Computed values

Crystal	Case	Method	Remark	Result
gas-phase ion-pair formation e⁻ + CoCp(CNMe) → Co(CNMe)⁺ + Cp⁻ + e⁻	CNMe: methyl isocyanide	PBE0-D3(BJ)//ωB97X-D3(BJ)	not checked against measurements	minimum energy thermochemically required for the reaction at 0 K 7.69 eV
dissociation of gaseous CF3CF2CH3 into CH3CF2 and CF3	parent molecule: 1,1,1,2,2-pentafluoropropane	B2GP-PLYP-D3(BJ)//ωB97X-D3(BJ)	not checked against measurements	dissociation energy at 0 K 3.96 eV